Computed values

We ran GGA-PBEsol on a Re-on-Bi substitution (Re_Bi) in Bi₂Ge₃O₉ (P6₃/m) (1/4 substitution) and found that its calculated gap between filled and empty levels is 0.294 eV.